rev-vdW-DF2//r2SCAN+rVV10 run on Ge(110), with one H on each top Ge atom, etch step (*Ge)(*GeH)2GeF + H2O(g) → (*Ge)(*GeH)GeF(OH) + *GeH2 (H2O breaking the Ge-Ge chain bond), 1.36 nm² cell (remark: not checked against measurements) finished: adsorption energy before reaction (negative if bound) = -0.29 eV, reaction energy (from the separated reactants to the product) = 0.79 eV
RPBE//rev-vdW-DF2 run on cubic nickel disilicide (NiSi2) (space group Fm-3m, #225), (1 0 0)-oriented surface, outer planes as cut: Si2/Ni/Si2/Ni at depths of 0.0/1.4/2.7/4.1 Å (remark: not checked against measurements) finished: work function = 4.70 eV; vs experimental value: NiSi2 (Fm-3m): work function = 5.03 eV
PBE0-D3(BJ) run on gaseous CoCl(CO)4 (remark: a ground state's spin is unsure) finished: dipole moment = 3.33 D, HOMO energy = -7.60 eV, theoretical HOMO-LUMO gap = 5.22 eV, zero-point energy = 91.6 kJ/mol, standard entropy at 298 K = 434 J/(mol K), harmonic wavenumber of the strongest infrared band = 2168 cm-1
harmonic transition-state theory on RPBE//rev-vdW-DF2 run on P2* → 2 P* on Si-terminated IrSi(011) (b < a < c setting) finished: log10 of the forward rate constant in s⁻¹ (200 °C) = 3.6, log10 of the forward rate constant in s⁻¹ (300 °C) = 5.2, log10 of the forward rate constant in s⁻¹ (400 °C) = 6.3, log10 of the backward rate constant in s⁻¹ (300 °C, per site at unit coverages) = 8.6
r2SCAN+rVV10 run on SF4 on fluorinated α-Al2O3(0001) with 15.3 bridging F/nm², coverage 0.73 × 10¹⁴ cm⁻², molecular state finished: shortest nonbonded distance from adsorbate S to surface F = 2.91 Å, largest change in S-F bond length on adsorption = 0.009 Å
DFT-LDA run on polar orthorhombic (Pca21) ZrO2 with Lu on 6.25% of the cation sites and compensating vacancies on 1.56% of the O sites, (001) film at +2% biaxial strain, one quasi-random Zr30Lu2O63 cell, single domain, axis 1 the long one and 3 along the polarization as counted from fluorite (remark: not checked against measurements) finished: piezoelectric constant e33 = -2.08 C/m², piezoelectric constant e31 = -1.83 C/m², piezoelectric constant e32 = -1.70 C/m², piezoelectric constant e15 = -0.35 C/m², piezoelectric constant e24 = 0.61 C/m²
HSE06 (relaxed in HSE06) run on Cl on O's site in amorphous Ga2O3, at an O site originally bonded to Ga at 1.90 Å, Ga at 1.90 Å, Ga at 1.98 Å (remark: a learned potential made the glass; not checked against measurements; one site in one model) finished: reaction energy of filling the O vacancy (negative if favourable) (from ½Cl2, charge 0 when empty and +1 when filled, Fermi level at the conduction band minimum) = -0.83 eV, reaction energy of filling the O vacancy (negative if favourable) (from ½Cl2, charge +2 when empty and +1 when filled, Fermi level at the conduction band minimum) = -2.11 eV
DFT-LDA run on polar orthorhombic (Pca21) HfO2 with Ti on 6.25% of the cation sites, (001) film at +1% biaxial strain, one quasi-random Hf30Ti2O64 cell, single domain, axis 1 the long one and 3 along the polarization as counted from fluorite (remark: not checked against measurements) finished: elastic constant C11 = 353 GPa, elastic constant C22 = 399 GPa, elastic constant C33 = 378 GPa, elastic constant C23 = 122 GPa, elastic constant C13 = 102 GPa, elastic constant C12 = 126 GPa
scalar-relativistic CCSD(T) run on an isolated pair of neutral He and Sr atoms, lowest electronic state found, relative to the separate atoms (remark: not checked against measurements) finished: interaction energy (0.3 Å apart) = 684.3 eV, interaction energy (0.35 Å apart) = 496.5 eV, interaction energy (0.4 Å apart) = 369.3 eV, interaction energy (0.45 Å apart) = 277.7 eV, interaction energy (0.5 Å apart) = 210.6 eV, interaction energy (0.6 Å apart) = 125.2 eV
r2SCAN ΔSCF run on monoclinic ZrO2 (space group P21/c), Si on Zr's site next to interstitial O, charge 0, atom: Zr with 8 O at 2.07 to 2.44 Å, 2.4 Å from the defect (remark: such values missed their lab check, which had only other elements) finished: core-level Zr 3d binding-energy shift (relative to the perfect crystal) = -0.02 eV, initial-state part of the Zr 3d shift (relative to the perfect crystal) = 0.04 eV, final-state (screening) part of the Zr 3d shift (relative to the perfect crystal) = -0.06 eV
rev-vdW-DF2 run on CH2CHCHCH2 adspecies on the Al termination of CuAl2(001) (theta phase) finished: zero-point energy change on adsorption = -0.02 eV, net Bader charge on the adsorbate = -2.56 e, work function change on adsorption (one adsorbate per 1.46 nm²) = 0.10 eV, highest harmonic wavenumber of the adsorbate = 2938 cm-1
HSE06 on r2SCAN geometries run on a-InGaZnO4 (low density, 5.53 g/cc), O atom (of a hydroxyl; neighbours Zn at 2.02 Å (which has 4 O), Zn at 2.06 Å (4 O), Zn at 2.10 Å (4 O); H at 0.972 Å; 0.97 Å from the defect) at interstitial H (charge -1; as a hydroxyl; nearest metals Zn at 2.4 Å, Zn at 2.5 Å, Zn at 2.6 Å, In at 3.3 Å and Ga at 3.4 Å) (remark: such values missed their lab check; a learned potential made the glass; it may ionize in a larger cell; metals trap two of the electrons, and in HSE06 such forms are almost never as stable as charge +1; includes a lasting rearrangement of the glass) finished: quadrupole coupling C_Q of ¹⁷O = -6.22 MHz, field-gradient asymmetry η = 0.41
r2SCAN meta-GGA run on Ag (space group Fm-3m), free-standing 2.04 nm diameter [110] nanowire, 55 atoms per repeat (remark: not checked against measurements) finished: excess energy over the bulk crystal (0 K) = 0.213 eV/atom, excess energy per nominal surface area (0 K) = 1.01 J/m²
RPBE//rev-vdW-DF2 run on reaction Ir(EtCp)(cod)* → Ir(cyclo[C(CHCH3)CHCHCHCH])(cod)* + H* on Al/Ir-terminated IrAl(110), cod: 1,5-cyclooctadiene (remark: this method puts whole depositions too far uphill) finished: reaction energy (each species adsorbed separately) = -0.08 eV
HSE06 on r2SCAN+rVV10 geometries run on lanthanum-doped wurtzite AlN, 16.7% of cation sites, column-ordered along the c direction, fully relaxed Al40La8N48 supercell (remark: this method missed its lab check) finished: theoretical band gap (counting any defect levels) = 3.73 eV
r2SCAN meta-GGA run on amorphous oxide with a metal composition of In:Ga:Zn = 2:3:1, Ga atom (bonded to 4 O; 2.08 Å from the defect) at an O vacancy holding one H (charge -1; as H on metal; the missing O was bonded to 1 In, 2 Ga and 1 Zn; nearest metals Zn at 1.5 Å, Ga at 1.8 Å, Ga at 2.1 Å, Zn at 2.6 Å and In at 3.6 Å) (remark: such values missed their lab check; a learned potential made the glass; metals trap two of the electrons, and in HSE06 such forms are almost never as stable as charge +1; the sign means little, as η is near 1) finished: quadrupole coupling C_Q of ⁷¹Ga = -25.0 MHz, field-gradient asymmetry η = 0.94